Calculated properties

Rb3CaNi2F9 (P-3m1)
functional: r²SCAN+U
net moment: 0.00 μB/atom

CsScVI6 (cesium scandium vanadium iodide) (P312, No. 149)
functional: r²SCAN+U+rVV10 shifted to the HSE06 gap
refractive index at 589 nm (across c): 2.04
refractive index at 589 nm (along c): 1.98

ordered Rb0.5K1.5CdPb (Pm, No. 6)
functional: r²SCAN shifted to the HSE06 gap
calculated onset above band gap: 0.28 eV
onset of direct absorption at 10 per μm: 1.37 eV
direct absorption at 589 nm: 79 per μm
efficiency of an ideal solar cell 0.5 μm thick by direct absorption: 3.2 %

Zr4GaGe (I422)
functional: r2SCAN
absorption of a small sphere in water (400 to 700 nm): 15 μm²/μm³
absorption of a small sphere in water (700 to 1350 nm): 6.2 μm²/μm³

CoNiPd2As2 (Ibam)
functional: r2SCAN
resistivity times mean free path along worst axis: 32.3 ×10⁻¹⁶ Ω m²

V3Fe2Al2 intermetallic (R-3m, No. 166)
functional: r2SCAN
energy of formation: -0.24 eV/atom

Mg2GaO2(BO3) (Pbam, No. 55)
functional: r²SCAN shifted to the HSE06 gap
refractive index at long wavelengths: 1.73
electronic permittivity: 2.98
refractive index at 589 nm: 1.74
birefringence at long wavelengths: 0.013
birefringence at 589 nm: 0.013
Abbe number: 65

La2MgAl3 (R-3m)
functional: r2SCAN
states at the Fermi level: 0.52 per eV per atom

MgNi4Sn6 intermetallic (I-42m, No. 121)
functional: r2SCAN
field gradient Vzz (Mg): -0.01 ×10²¹ V/m²
field gradient Vzz (Ni): -1.62 ×10²¹ V/m²
field gradient's asymmetry (Ni): 0.79
quadrupole coupling size (Ni): 6.33 MHz
highest NQR line (Ni): 3.48 MHz

ZrMo2O8 (zirconium molybdenum oxide) (C2/m, No. 12)
functional: r²SCAN+rVV10
bulk over shear modulus: 1.13
longitudinal sound speed: 3.95 km/s
transverse sound speed: 2.52 km/s
mean sound speed: 2.77 km/s
Debye temperature: 340 K
minimum lattice thermal conductivity: 0.85 W/(m K)

C5H6O2 (P212121)
functional: r²SCAN+rVV10
hole mass (along a): 7.1 m_e
hole mass (along b): 11 m_e
hole mass (along c): 26 m_e

UCo2 intermetallic (Fd-3m, No. 227)
functional: r2SCAN
nearest neighbours (Co–Co): 2.43 Å
nearest neighbours (U–Co): 2.85 Å

Ni14RhPt (Amm2)
functional: r2SCAN
resistivity times mean free path along worst axis: 10.3 ×10⁻¹⁶ Ω m²
spin polarisation of current: 41 %

Eu3VO5(OH)3 (P21/m, No. 11)
functional: r2SCAN
resistivity times mean free path along worst axis: 374 ×10⁻¹⁶ Ω m²
spin polarisation of current: 100 %

B2 HfPt (Pm-3m)
functional: r2SCAN
shear modulus: 36.5 GPa
Young's modulus: 103 GPa
Poisson ratio: 0.41
density: 17 g/cm³
hydrostatic bulk modulus: 193 GPa
universal anisotropy index: 0.59

BaAgScSe3 (barium silver scandium selenide) (Cmcm, No. 63)
functional: r²SCAN+SOC
valence spin splitting: 0.00 meV
valence spin splitting coefficient α: 0.00 eV Å
conduction spin splitting: 0.00 meV
conduction spin splitting coefficient α: 0.00 eV Å

RbK2CrO4 (rubidium potassium chromium oxide) (Fmm2, No. 42)
functional: r²SCAN+U shifted to the HSE06 gap
refractive index at 589 nm (along a): 1.73
refractive index at 589 nm (along b): 1.77
refractive index at 589 nm (along c): 1.74

YPd4Ga8 intermetallic (I4/mmm, No. 139)
functional: r2SCAN
remark: metallic, and in good metals electrons carry most of the heat
bulk over shear modulus: 2.45
longitudinal sound speed: 4.68 km/s
transverse sound speed: 2.41 km/s
mean sound speed: 2.69 km/s
Debye temperature: 317 K
minimum lattice thermal conductivity: 0.82 W/(m K)

Nb6RuIr5 (C2/m)
functional: r2SCAN
permittivity at 633 nm (ε1): 17
permittivity at 633 nm (ε2): 27

Tb5Dy3N8 (R-3m)
functional: r2SCAN
electron density of states mass: 0.52 m_e
effective density of conduction states at 300 K: 9.5e+18 per cm³
distance to the next conduction band: 0.00 eV
hole mass: 0.46 m_e
hole density of states mass: 1.2 m_e
effective density of valence states at 300 K: 3.2e+19 per cm³

BaSc(AsO4)2 (C2/m, No. 12)
functional: HSE06
calculated band gap: 0.00 eV

EuPd2Pt3 intermetallic (P6/mmm, No. 191)
functional: r2SCAN
states at the Fermi level per eV per atom of its element (Eu 5d): 0.12
states at the Fermi level per eV per atom of its element (Eu 4f): 3.69
states at the Fermi level per eV per atom of its element (Pd 4d): 0.59
states at the Fermi level per eV per atom of its element (Pt 5d): 0.69

Tl2TiW3O12 (thallium titanium tungsten oxide) (C2, No. 5)
functional: r2SCAN
nearest neighbours (W–O): 1.78 Å
nearest neighbours (Ti–O): 1.92 Å
nearest neighbours (Tl–O): 2.62 Å

Y(SeO3)F (P21/m)
functional: GW (G₀W₀@r²SCAN)
calculated band gap: 7.02 eV